| crystal | space group | case | method | remark | result |
|---|---|---|---|---|---|
| LaAl | Cmcm | r2SCAN-optimized geometry, lattice parameters a > b > c | r2SCAN | - | ballistic-limit conductance per cross-sectional area, current crossing the (001) plane 0.251 ×10¹⁵ S/m²; ballistic-limit conductance per cross-sectional area, current crossing the (100) plane 0.151 ×10¹⁵ S/m²; ballistic-limit conductance per cross-sectional area, current crossing the (010) plane 0.205 ×10¹⁵ S/m²; ballistic-limit conductance per cross-sectional area, current crossing the (110) plane 0.190 ×10¹⁵ S/m²; ballistic-limit conductance per cross-sectional area, current crossing the (101) plane 0.240 ×10¹⁵ S/m²; ballistic-limit conductance per cross-sectional area, current crossing the (011) plane 0.242 ×10¹⁵ S/m² |
| LuTl3 | Pm-3m | after r2SCAN structural relaxation | PBEsol | - | ballistic-limit conductance per cross-sectional area, current crossing the (001) plane 0.697 ×10¹⁵ S/m²; ballistic-limit conductance per cross-sectional area, current crossing the (110) plane 0.712 ×10¹⁵ S/m²; ballistic-limit conductance per cross-sectional area, current crossing the (111) plane 0.698 ×10¹⁵ S/m² |
| Sr2Cu2O5 | Pbam | r2SCAN structure, axes c < a < b | r2SCAN | it has a gap, or nearly one, in some functional, so may be no metal | ballistic-limit conductance per cross-sectional area, current crossing the (111) plane 0.174 ×10¹⁵ S/m² |
| BaAu | Pnma | r2SCAN structure, axes b < c < a | r2SCAN with spin–orbit coupling | - | ballistic-limit conductance per cross-sectional area, current crossing the (001) plane 0.221 ×10¹⁵ S/m²; ballistic-limit conductance per cross-sectional area, current crossing the (100) plane 0.210 ×10¹⁵ S/m²; ballistic-limit conductance per cross-sectional area, current crossing the (010) plane 0.273 ×10¹⁵ S/m²; ballistic-limit conductance per cross-sectional area, current crossing the (110) plane 0.260 ×10¹⁵ S/m²; ballistic-limit conductance per cross-sectional area, current crossing the (101) plane 0.223 ×10¹⁵ S/m²; ballistic-limit conductance per cross-sectional area, current crossing the (011) plane 0.254 ×10¹⁵ S/m² |
| BaAl2Ge2 | I4/mmm | after r2SCAN structural relaxation | PBEsol | - | ballistic-limit conductance per cross-sectional area, current crossing the (001) plane 0.168 ×10¹⁵ S/m²; ballistic-limit conductance per cross-sectional area, current crossing the (100) plane 0.199 ×10¹⁵ S/m²; ballistic-limit conductance per cross-sectional area, current crossing the (110) plane 0.199 ×10¹⁵ S/m²; ballistic-limit conductance per cross-sectional area, current crossing the (101) plane 0.200 ×10¹⁵ S/m²; ballistic-limit conductance per cross-sectional area, current crossing the (111) plane 0.201 ×10¹⁵ S/m² |
| LaAu2Si2 | I4/mmm | after r2SCAN structural relaxation | r2SCAN | - | ballistic-limit conductance per cross-sectional area, current crossing the (001) plane 0.433 ×10¹⁵ S/m²; ballistic-limit conductance per cross-sectional area, current crossing the (100) plane 0.425 ×10¹⁵ S/m²; ballistic-limit conductance per cross-sectional area, current crossing the (110) plane 0.416 ×10¹⁵ S/m²; ballistic-limit conductance per cross-sectional area, current crossing the (101) plane 0.430 ×10¹⁵ S/m²; ballistic-limit conductance per cross-sectional area, current crossing the (111) plane 0.423 ×10¹⁵ S/m² |
| KGa | Pnma | r2SCAN-optimized geometry with lattice parameters b < c < a | r2SCAN | - | ballistic-limit conductance per cross-sectional area, current crossing the (111) plane 0.211 ×10¹⁵ S/m² |
| Heusler Cu2ZrAl | Fm-3m | - | PBEsol | not checked against measurements | ballistic-limit conductance per cross-sectional area, current crossing the (001) plane 0.579 ×10¹⁵ S/m²; ballistic-limit conductance per cross-sectional area, current crossing the (110) plane 0.615 ×10¹⁵ S/m²; ballistic-limit conductance per cross-sectional area, current crossing the (111) plane 0.652 ×10¹⁵ S/m²; orientation-averaged ballistic conductance per unit area 0.619 ×10¹⁵ S/m² |
| C54 TiSi2 | Fddd | with a the shortest axis and c the longest | r2SCAN | not checked against measurements | ballistic-limit conductance per cross-sectional area, current crossing the (111) plane 0.642 ×10¹⁵ S/m²; orientation-averaged ballistic conductance per unit area 0.621 ×10¹⁵ S/m² |
| B2 YRh | - | after r2SCAN structural relaxation | PBEsol | - | ballistic-limit conductance per cross-sectional area, current crossing the (001) plane 0.467 ×10¹⁵ S/m²; ballistic-limit conductance per cross-sectional area, current crossing the (110) plane 0.503 ×10¹⁵ S/m²; ballistic-limit conductance per cross-sectional area, current crossing the (111) plane 0.517 ×10¹⁵ S/m² |
| Y2MgGe2 | P4/mbm | after r2SCAN structural relaxation | PBEsol | - | ballistic-limit conductance per cross-sectional area, current crossing the (001) plane 0.293 ×10¹⁵ S/m²; ballistic-limit conductance per cross-sectional area, current crossing the (100) plane 0.197 ×10¹⁵ S/m²; ballistic-limit conductance per cross-sectional area, current crossing the (110) plane 0.191 ×10¹⁵ S/m²; ballistic-limit conductance per cross-sectional area, current crossing the (101) plane 0.280 ×10¹⁵ S/m²; ballistic-limit conductance per cross-sectional area, current crossing the (111) plane 0.269 ×10¹⁵ S/m² |
| Ca3Pb | Pm-3m | after r2SCAN structural relaxation | r2SCAN | its Fermi surface is small, so slight doping could change this greatly; it has a gap, or nearly one, in some functional, so may be no metal; the lattice has imaginary phonons at 295 K in one or more functionals | ballistic-limit conductance per cross-sectional area, current crossing the (001) plane 0.0132 ×10¹⁵ S/m²; ballistic-limit conductance per cross-sectional area, current crossing the (110) plane 0.0135 ×10¹⁵ S/m²; ballistic-limit conductance per cross-sectional area, current crossing the (111) plane 0.0136 ×10¹⁵ S/m² |
| MgOs3B4 | Cmcm | r2SCAN structure, axes a < c < b | r2SCAN with spin–orbit coupling | - | ballistic-limit conductance per cross-sectional area, current crossing the (001) plane 0.549 ×10¹⁵ S/m²; ballistic-limit conductance per cross-sectional area, current crossing the (100) plane 0.438 ×10¹⁵ S/m²; ballistic-limit conductance per cross-sectional area, current crossing the (010) plane 0.196 ×10¹⁵ S/m²; ballistic-limit conductance per cross-sectional area, current crossing the (110) plane 0.427 ×10¹⁵ S/m²; ballistic-limit conductance per cross-sectional area, current crossing the (101) plane 0.449 ×10¹⁵ S/m²; ballistic-limit conductance per cross-sectional area, current crossing the (011) plane 0.457 ×10¹⁵ S/m² |
| C14 MoBe2 | P63/mmc | r2SCAN structure | PBEsol | - | ballistic-limit conductance per cross-sectional area, current crossing the (0001) plane 0.609 ×10¹⁵ S/m²; ballistic-limit conductance per cross-sectional area, current crossing the (10-10) plane 0.448 ×10¹⁵ S/m²; ballistic-limit conductance per cross-sectional area, current crossing the (11-20) plane 0.454 ×10¹⁵ S/m²; ballistic-limit conductance per cross-sectional area, current crossing the (10-11) plane 0.485 ×10¹⁵ S/m² |
| Zr6CuBi2 | P-62m | after r2SCAN structural relaxation | LAK | - | ballistic-limit conductance per cross-sectional area, current crossing the (0001) plane 0.636 ×10¹⁵ S/m²; ballistic-limit conductance per cross-sectional area, current crossing the (10-10) plane 0.186 ×10¹⁵ S/m²; ballistic-limit conductance per cross-sectional area, current crossing the (11-20) plane 0.187 ×10¹⁵ S/m²; ballistic-limit conductance per cross-sectional area, current crossing the (10-11) plane 0.563 ×10¹⁵ S/m² |
| eta2-CuAl | - | - | TASK | not checked against measurements | ballistic-limit conductance per cross-sectional area, current crossing the (001) plane 0.613 ×10¹⁵ S/m²; ballistic-limit conductance per cross-sectional area, current crossing the (100) plane 0.540 ×10¹⁵ S/m²; ballistic-limit conductance per cross-sectional area, current crossing the (010) plane 0.617 ×10¹⁵ S/m²; ballistic-limit conductance per cross-sectional area, current crossing the (110) plane 0.615 ×10¹⁵ S/m²; ballistic-limit conductance per cross-sectional area, current crossing the (101) plane 0.578 ×10¹⁵ S/m²; ballistic-limit conductance per cross-sectional area, current crossing the (011) plane 0.647 ×10¹⁵ S/m² |
| body-centered cubic Mg | - | after r2SCAN structural relaxation | PBEsol | the lattice has imaginary phonons at 295 K in one or more functionals | ballistic-limit conductance per cross-sectional area, current crossing the (001) plane 0.874 ×10¹⁵ S/m²; ballistic-limit conductance per cross-sectional area, current crossing the (110) plane 0.892 ×10¹⁵ S/m²; ballistic-limit conductance per cross-sectional area, current crossing the (111) plane 0.901 ×10¹⁵ S/m² |
| Ni3AuSi6 | R-3m | r2SCAN structure | PBEsol | - | ballistic-limit conductance per cross-sectional area, current crossing the (0001) plane 0.241 ×10¹⁵ S/m²; ballistic-limit conductance per cross-sectional area, current crossing the (10-10) plane 0.535 ×10¹⁵ S/m²; ballistic-limit conductance per cross-sectional area, current crossing the (11-20) plane 0.512 ×10¹⁵ S/m²; ballistic-limit conductance per cross-sectional area, current crossing the (10-11) plane 0.533 ×10¹⁵ S/m² |
| ScPtIn | P-62m | after r2SCAN structural relaxation | r2SCAN with spin–orbit coupling | - | ballistic-limit conductance per cross-sectional area, current crossing the (0001) plane 0.494 ×10¹⁵ S/m²; ballistic-limit conductance per cross-sectional area, current crossing the (10-10) plane 0.323 ×10¹⁵ S/m²; ballistic-limit conductance per cross-sectional area, current crossing the (11-20) plane 0.319 ×10¹⁵ S/m²; ballistic-limit conductance per cross-sectional area, current crossing the (10-11) plane 0.502 ×10¹⁵ S/m² |
| Sc3MgRu2 | P4/mmm | after r2SCAN structural relaxation | r2SCAN with spin–orbit coupling | - | ballistic-limit conductance per cross-sectional area, current crossing the (001) plane 0.553 ×10¹⁵ S/m²; ballistic-limit conductance per cross-sectional area, current crossing the (100) plane 0.521 ×10¹⁵ S/m²; ballistic-limit conductance per cross-sectional area, current crossing the (110) plane 0.591 ×10¹⁵ S/m²; ballistic-limit conductance per cross-sectional area, current crossing the (101) plane 0.568 ×10¹⁵ S/m²; ballistic-limit conductance per cross-sectional area, current crossing the (111) plane 0.605 ×10¹⁵ S/m² |
| ScZn2 | P63/mmc | r2SCAN structure | HSE06 | - | ballistic-limit conductance per cross-sectional area, current crossing the (0001) plane 0.377 ×10¹⁵ S/m²; ballistic-limit conductance per cross-sectional area, current crossing the (10-10) plane 0.469 ×10¹⁵ S/m²; ballistic-limit conductance per cross-sectional area, current crossing the (11-20) plane 0.473 ×10¹⁵ S/m²; ballistic-limit conductance per cross-sectional area, current crossing the (10-11) plane 0.460 ×10¹⁵ S/m² |
| CoPdP | P4/nmm | after r2SCAN structural relaxation | r2SCAN | - | ballistic-limit conductance per cross-sectional area, current crossing the (001) plane 0.224 ×10¹⁵ S/m²; ballistic-limit conductance per cross-sectional area, current crossing the (100) plane 0.234 ×10¹⁵ S/m²; ballistic-limit conductance per cross-sectional area, current crossing the (110) plane 0.224 ×10¹⁵ S/m²; ballistic-limit conductance per cross-sectional area, current crossing the (101) plane 0.235 ×10¹⁵ S/m²; ballistic-limit conductance per cross-sectional area, current crossing the (111) plane 0.224 ×10¹⁵ S/m² |
| TiPdGe | Pnma | r2SCAN cell and atomic positions, with c > a > b | HSE06 | its Fermi surface is small, so slight doping could change this greatly; this method found a gap on its coarse mesh, which may be false | ballistic-limit conductance per cross-sectional area, current crossing the (001) plane 0.0301 ×10¹⁵ S/m²; ballistic-limit conductance per cross-sectional area, current crossing the (100) plane 0.0240 ×10¹⁵ S/m²; ballistic-limit conductance per cross-sectional area, current crossing the (010) plane 0.0387 ×10¹⁵ S/m²; ballistic-limit conductance per cross-sectional area, current crossing the (110) plane 0.0358 ×10¹⁵ S/m²; ballistic-limit conductance per cross-sectional area, current crossing the (101) plane 0.0264 ×10¹⁵ S/m²; ballistic-limit conductance per cross-sectional area, current crossing the (011) plane 0.0373 ×10¹⁵ S/m² |
| ZrIn2 | I41/amd | r2SCAN structure | LAK | - | ballistic-limit conductance per cross-sectional area, current crossing the (001) plane 0.250 ×10¹⁵ S/m²; ballistic-limit conductance per cross-sectional area, current crossing the (100) plane 0.324 ×10¹⁵ S/m²; ballistic-limit conductance per cross-sectional area, current crossing the (110) plane 0.328 ×10¹⁵ S/m²; ballistic-limit conductance per cross-sectional area, current crossing the (101) plane 0.322 ×10¹⁵ S/m²; ballistic-limit conductance per cross-sectional area, current crossing the (111) plane 0.327 ×10¹⁵ S/m² |
| TiNiAs | Pnma | r2SCAN cell and atomic positions, with c > a > b | PBEsol | - | ballistic-limit conductance per cross-sectional area, current crossing the (111) plane 0.336 ×10¹⁵ S/m² |
| Zr5Rh2In4 | Pbam | crystal structure from r2SCAN, cell edges c, a, b in order of increasing length | PBEsol | - | ballistic-limit conductance per cross-sectional area, current crossing the (001) plane 0.365 ×10¹⁵ S/m²; ballistic-limit conductance per cross-sectional area, current crossing the (100) plane 0.125 ×10¹⁵ S/m²; ballistic-limit conductance per cross-sectional area, current crossing the (010) plane 0.0952 ×10¹⁵ S/m²; ballistic-limit conductance per cross-sectional area, current crossing the (110) plane 0.120 ×10¹⁵ S/m²; ballistic-limit conductance per cross-sectional area, current crossing the (101) plane 0.337 ×10¹⁵ S/m²; ballistic-limit conductance per cross-sectional area, current crossing the (011) plane 0.359 ×10¹⁵ S/m² |
| NaAuIn2 | Cmcm | at the r2SCAN equilibrium geometry, lattice constants ordered a < c < b | PBEsol | - | ballistic-limit conductance per cross-sectional area, current crossing the (111) plane 0.460 ×10¹⁵ S/m² |
| CaIn2 | P63/mmc | after r2SCAN structural relaxation | HSE06 | - | ballistic-limit conductance per cross-sectional area, current crossing the (0001) plane 0.0700 ×10¹⁵ S/m²; ballistic-limit conductance per cross-sectional area, current crossing the (10-10) plane 0.116 ×10¹⁵ S/m²; ballistic-limit conductance per cross-sectional area, current crossing the (11-20) plane 0.118 ×10¹⁵ S/m²; ballistic-limit conductance per cross-sectional area, current crossing the (10-11) plane 0.109 ×10¹⁵ S/m² |
| Ca7Ni4Sn13 | P4/m | after r2SCAN structural relaxation | r2SCAN | - | ballistic-limit conductance per cross-sectional area, current crossing the (001) plane 0.366 ×10¹⁵ S/m²; ballistic-limit conductance per cross-sectional area, current crossing the (100) plane 0.191 ×10¹⁵ S/m²; ballistic-limit conductance per cross-sectional area, current crossing the (110) plane 0.191 ×10¹⁵ S/m²; ballistic-limit conductance per cross-sectional area, current crossing the (101) plane 0.351 ×10¹⁵ S/m²; ballistic-limit conductance per cross-sectional area, current crossing the (111) plane 0.339 ×10¹⁵ S/m² |
| Au2PbP2 | Cmcm | at the r2SCAN equilibrium geometry, lattice constants ordered a < c < b | PBEsol | - | ballistic-limit conductance per cross-sectional area, current crossing the (001) plane 0.448 ×10¹⁵ S/m²; ballistic-limit conductance per cross-sectional area, current crossing the (100) plane 0.502 ×10¹⁵ S/m²; ballistic-limit conductance per cross-sectional area, current crossing the (010) plane 0.374 ×10¹⁵ S/m²; ballistic-limit conductance per cross-sectional area, current crossing the (110) plane 0.505 ×10¹⁵ S/m²; ballistic-limit conductance per cross-sectional area, current crossing the (101) plane 0.507 ×10¹⁵ S/m²; ballistic-limit conductance per cross-sectional area, current crossing the (011) plane 0.444 ×10¹⁵ S/m² |
| Hf2PdSb3 | P-4m2 | r2SCAN structure | r2SCAN | - | ballistic-limit conductance per cross-sectional area, current crossing the (001) plane 0.177 ×10¹⁵ S/m²; ballistic-limit conductance per cross-sectional area, current crossing the (100) plane 0.481 ×10¹⁵ S/m²; ballistic-limit conductance per cross-sectional area, current crossing the (110) plane 0.422 ×10¹⁵ S/m²; ballistic-limit conductance per cross-sectional area, current crossing the (101) plane 0.450 ×10¹⁵ S/m²; ballistic-limit conductance per cross-sectional area, current crossing the (111) plane 0.409 ×10¹⁵ S/m² |
| Zr3NiO | Cmcm | at the r2SCAN equilibrium geometry, lattice constants ordered a < c < b | LAK | - | ballistic-limit conductance per cross-sectional area, current crossing the (001) plane 0.402 ×10¹⁵ S/m²; ballistic-limit conductance per cross-sectional area, current crossing the (100) plane 0.536 ×10¹⁵ S/m²; ballistic-limit conductance per cross-sectional area, current crossing the (010) plane 0.406 ×10¹⁵ S/m²; ballistic-limit conductance per cross-sectional area, current crossing the (110) plane 0.524 ×10¹⁵ S/m²; ballistic-limit conductance per cross-sectional area, current crossing the (101) plane 0.545 ×10¹⁵ S/m²; ballistic-limit conductance per cross-sectional area, current crossing the (011) plane 0.439 ×10¹⁵ S/m² |